Computed values

1. HfSi3O8 (Immm), lattice parameters set to GeSi3O8 values: DFT (PBEsol) me* 0.73 mₑ
2. CsCNO (Pnma): PBE+D3(BJ) me* 0.58 mₑ
3. Sn3S2Se4 (P3m1): PBE+D3 me* 0.35 mₑ
4. SnSi3O8 (C2/m): DFT (PBE) me* 0.35 mₑ
5. zinc-blende indium(III) phosphide (F-43m), under uniaxial strain of +2% in the [111] direction, other dimensions fixed: WC me* 0.03 mₑ; vs observed: unstrained InP (F-43m): electron mass 0.077 m_e (at Γ)
6. YScAlN3 (C2/m), -1.2% uniaxial strain along [001]: DFT (PBE) me* 0.30 mₑ
7. theta-aluminum oxide, (001)-plane biaxial strain: +1%: revPBE+D3(BJ) me* 0.38 mₑ
8. AgCuCl2 (P3m1): GFN1-xTB (tight binding) me* 0.69 mₑ
9. ZrP2S6 (Fdd2), +1.2% biaxial strain in the (100) plane: DFT (PBEsol) me* 1.63 mₑ
10. MgZn4O5 (P3m1), +3% axial strain in the [1-100] direction: DFT (r2SCAN) me* 0.25 mₑ
11. double perovskite cesium sodium indium chloride: DFT (PBE) me* 0.44 mₑ
12. Sc2TaNbO8 (C2): DFT (PBEsol) me* 2.91 mₑ
13. NaBaZrBiO6 (F-43m): DFT (PBE) me* 0.34 mₑ
14. CaBaHfZrO6 (Pm): DFT (PBEsol) me* 0.64 mₑ
15. Ge2CO6 (C222), lattice parameters set to Si2CO6 values: PBEsol+D3 me* 0.56 mₑ
16. ScIn2GaO6 (R3): DFT (PBEsol) me* 0.27 mₑ
17. TiSiO4 (titanium orthosilicate) (F-43m), input structure in space group F-43m: DFT (r2SCAN) me* 3.86 mₑ
18. zinc-blende cadmium telluride: GLLB-SC me* 0.09 mₑ; vs observed: electron mass 0.096 m_e (298 K, density-of-states)
19. Li2GaAlO4 (Pc): DFT (PBEsol) me* 0.44 mₑ
20. ZrSi5N8 (F-43m): GFN1-xTB (tight binding) (remark: doubtful) me* 4.51 mₑ
21. W2SSeTe2 (P3m1), at 2 GPa: rev-vdW-DF2 me* 0.45 mₑ
22. 19H-silicon carbide (P3m1), (11-20)-plane biaxial strain: +2.25%: GFN1-xTB (tight binding) me* 0.64 mₑ; vs observed: unstrained SiC (phase not stated): electron mass 0.6 m_e
23. AlB5N6 (Amm2), at 4.5 GPa: rev-vdW-DF2 me* 0.49 mₑ
24. PbSnMoO6 (P312): DFT (PBEsol) me* 0.51 mₑ